First-principles data

PET-OMat-S (machine-learned potential) predicts that GeSnSeTe (space group R-3m, #166) has an elastic constant C44 of 43.21 GPa, a ν_VRH of 0.251, a longitudinal wave speed c_L in a polycrystal of 3.678 km/s, a S-wave velocity of the polycrystalline material of 2.119 km/s and a θ_D from elastic constants of 232.3 K.